Within LDA, Ga$_{As}^{×}$ in Ga$_4$P$_2$AsSb (Pm) (32-atom supercell, referenced to the pure elements) (remark: doubtful: it includes the strain energy of another functional's geometry) is found to have a defect formation enthalpy ΔH$_f$ of 1.39 eV.
V$_{Ge}^{×}$ in BaPd$_3$Ge (Imma) (30-atom supercell, referenced to the pure elements) was studied in PET-OMat-S (machine-learned potential), where its defect formation enthalpy ΔH$_f$ equals 2.63 eV.
Al$_{P}^{×}$ in ordered AlP$_{0.25}$As$_{0.75}$ (Pm) (32-atom supercell, referenced to the pure elements) was studied in MACE-MPA-0 (machine-learned potential), where its defect formation enthalpy ΔH$_f$ equals 2.77 eV.
La$_{i}^{×}$ in La$_3$IrPd$_2$Sn$_3$ (P-62m) (27-atom supercell, referenced to the pure elements) was studied in PBEsol (remark: doubtful: the cell's symmetry or starting geometry may have kept it from a lower structure), where its defect formation enthalpy ΔH$_f$ equals 5.09 eV.